Simulation summary

Within DFT (r2SCAN), LaNb2Si2C (P4/mmm, tetragonal) is found to have a density of 6.127 g/cm³, a mean distance to the nearest neighbour of 2.361 Å, a lattice constant a of 4.313 Å, a lattice constant c of 5.724 Å and a mean distance from Nb to its 2 nearest neighbours of 2.157 Å.
ordered CaSnAs0.5P0.5 (P4mm, tetragonal) was studied in DFT-PBEsol, where its volume equals 26 Å³ per atom.
Cu2InAlS2TeSe (P1) (1 + 1 superlattice) was studied in DFT-PBEsol, where its energy of formation equals -0.5 eV per atom.
Sc3BiSe2 (Immm, orthorhombic) was studied in DFT (r2SCAN), where its density of states within about 0.4 eV of the Fermi level equals 0.573 states/eV per atom.
SrLaNO (R3m) was studied in DFT-PBEsol, where its mean electron mass equals 0.61 electron masses.
KNaCu2TeSe (P3m1) (1 + 1 superlattice) was studied in DFT-PBEsol, where its energy of formation equals -0.5 eV per atom.
SrPbH2O2ClBr (P3m1) (1 + 1 superlattice) was studied in SCAN, where its hole mass (harmonic mean over directions) equals 1.802 m_e and its median energy of the optical transitions equals 7.827 eV.
Within DFT (r2SCAN), BaIrS2 (Cmcm) is found to have an energy of formation of -1.3 eV per atom.
ordered Cd0.5Hg0.5CN2 (R-3m, rhombohedral) (1/1 superlattice) was studied in hybrid DFT (HSE06), where its volume equals 14 Å³ per atom.
SrLiP (P-6m2, hexagonal) was studied in DFT (r2SCAN), where its volume equals 23 Å³ per atom.
Within DFT-PBEsol, Gd3GaO (Pm-3m, cubic) is found to have a volume of 21 Å³ per atom.
Within hybrid DFT (HSE06), scandium(III) telluride (I41md, tetragonal) is found to have a theoretical band gap of 2.4 eV.
Within rSCAN, ordered InAs0.5P0.5 (P4/nmm, tetragonal) (2/2 superlattice) is found to have a theoretical band gap of 0.0 eV.
Within DFT-PBEsol, NaSrSb (F-43m, cubic) is found to have a mean electron mass of 0.18 electron masses.
FeRuAlP (Pmm2, orthorhombic) (2/2 superlattice) was studied in SevenNet-l3i5 (machine-learned potential), where its energy of formation equals -0.3 eV per atom.
Cs2BiSbS4 (R3m) (1 + 1 superlattice) was studied in PET-OMAD-S (machine-learned potential), where its energy of formation equals -0.8 eV per atom.
Within DFT-PBEsol, CrMnAs2 (Pmn21, orthorhombic) is found to have a net moment of 0.7 μB per atom.
TiGeO4 (I41/a, tetragonal) was studied in DFT (r2SCAN) (remark: doubtful), where its hole mass (harmonic mean over directions) equals 1.356 m_e.
Within OFR2, Pd3In (Pm-3m, cubic) is found to have a volume of 16 Å³ per atom.
ordered Zr0.5Ti0.5Ge (Pmma, orthorhombic) was studied in LAK (remark: doubtful), where its energy of formation equals -0.4 eV per atom.
Within DFT (r2SCAN), TiB (Cmcm) is found to have a theoretical band gap of 0.0 eV. In experiments on TiB (Pnma), the band gap is 0 eV (a metal, no gap).
CuIn2AsS2 (I-4m2, tetragonal) was studied in DFT-PBEsol, where its energy of formation equals -0.4 eV per atom.
Within DFT-PBEsol, Ti8VMo (P4/m, tetragonal) (1/1 superlattice) is found to have a theoretical band gap of 0.0 eV.
Within DFT (r2SCAN), HfV2As (Cmcm, orthorhombic) is found to have a density of 9.326 g/cm³, a mean distance to the nearest neighbour of 2.527 Å, a lattice constant a of 3.408 Å, a lattice constant b of 9.695 Å, a lattice constant c of 7.658 Å and a mean distance from As to its 9 nearest neighbours of 2.559 Å.
ordered Mg0.5Zn0.25Cd0.25S0.25Se0.75 (Cm, monoclinic) (1/1 superlattice) was studied in DFT (r2SCAN), where its hole mass (harmonic mean over directions) equals 0.471 m_e.
Fe2CoGa (F-43m, cubic) was studied in DFT-PBEsol (remark: doubtful: two programs disagree under PBEsol), where its reflectance at 589 nm equals 59.10 %, its refractive index at 589 nm equals 3.044 and its extinction coefficient at 589 nm equals 3.662.
Within HSE12, Ca2PtRhSi2 (P-4m2) (1 + 1 superlattice) is found to have a density of states within about 0.4 eV of the Fermi level of 0.295 states/eV per atom.
Within rev-vdW-DF2, MnPtSe4 (C2/m, monoclinic) is found to have an energy of formation of -0.4 eV per atom.
Within DFT (r2SCAN), magnesium sesquicarbide (C2/m, monoclinic) is found to have a volume of 11 Å³ per atom.
Within DFT (r2SCAN), Co4ZrTiSi4 (P4/mmm) (1 + 1 superlattice) is found to have an energy of formation of -0.7 eV per atom.
Within HSEsol, MgLa2CN (Cmmm, orthorhombic) (1/1 superlattice) is found to have a theoretical band gap of 0.0 eV.
Within DFT-PBEsol, Mn2FeGe3 (Cmmm, orthorhombic) is found to have a density of states within about 0.4 eV of the Fermi level of 0.555 states/eV per atom, a spin polarisation near the Fermi level of -19.01 % and a largest spin moment on one atom of 1.919 μB.